Simulation summary

Compound	Symmetry	Case	Theory	Remark	Result
Ge₇S₅SeTe	R3m	-	DFT-LDA	-	cell volume per atom 20 Å³/atom
Zr4CN3	P-3m1	-	PET-OMat-S (machine-learned potential)	without LO-TO splitting	maximum zone-center phonon frequency (no LO-TO splitting) 658 cm^-1
CoPt3	Pm-3m	+1.2% shear strain between [110] and [001]	PET-OMat-S (machine-learned potential)	without LO-TO splitting	maximum zone-center phonon frequency (no LO-TO splitting) 189 cm^-1
SrLa₂Se₂F₄	I4/mmm	-	PET-OMAD-S (machine-learned potential)	-	cell volume per atom 19 Å³/atom
Ti₃MoC₂N₂	Cmmm	-	AM05	-	cell volume per atom 10 Å³/atom
ordered GeS₀.₈Se₀.₂	C2/m	-	PET-OMat-S (machine-learned potential)	without LO-TO splitting	maximum zone-center phonon frequency (no LO-TO splitting) 212 cm^-1
TiAuGa	F4̄3m	constrained to the HfAuGa lattice	WC	without LO-TO splitting	maximum zone-center phonon frequency (no LO-TO splitting) 188 cm^-1
CdGaSbTe	R3m	+2.25% biaxial strain in the (0001) plane, other dimensions held	mBJ	-	calculated E_g^dir 0.445 eV
ordered Mg₀.₈Cd₀.₂S₀.₂Se₀.₈	Imm2	-	PBEsol+D3(BJ)	-	calculated electronic band gap 2.1 eV
CdHgSeTe	Pm	-	N12	-	cell volume per atom 32 Å³/atom
Ca₂Zr₂PbGeO₁₀	P1	-	GGA-PBEsol	-	static dielectric constant 18
AlAu₃	Pm3̄m	-	r2SCAN+D3(BJ)	-	DOS within ~0.2 eV of E_F 0.297 states/eV per atom; average Fermi velocity 11.85 10⁵ m/s